Task: estimate the r2SCAN on HSE06 geometries result for the (Li_Ga + H_i) complex in wurtzite GaN (P6_3mc, hexagonal) (charge +1, spin 1, about Cs symmetry, nucleus: Ga with 4 N at 1.91 to 1.96 Å, 3.84 Å from the atom with the most spin, mean of 2 alike) (remark: the isotropic part lacks core polarization; in a test radical the isotropic part was over 25% off the all-electron value).
Answer: isotropic ⁶⁹Ga hyperfine coupling a -16.1 MHz and axial ⁶⁹Ga hyperfine coupling b (A∥ = a + 2b) 0.87 MHz

Q: What does r2SCAN on HSE06 geometries give for the (N_O + Zn_Ga) complex in monoclinic Ga2O3 (charge +2, spin 1, on the Ga site with 4 O at a mean 1.84 Å and the O site with 3 Ga at a mean 1.91 Å, about C1 symmetry, nucleus: Ga with 5 O at 1.89 to 2.05 Å, 3.05 Å from the atom with the most spin) (remark: the ground state is unsure; the isotropic part lacks core polarization; in a test radical the isotropic part was over 25% off the all-electron value)?
A: The isotropic ⁶⁹Ga hyperfine coupling a is 9.84 MHz and the axial ⁶⁹Ga hyperfine coupling b (A∥ = a + 2b) is 1.94 MHz.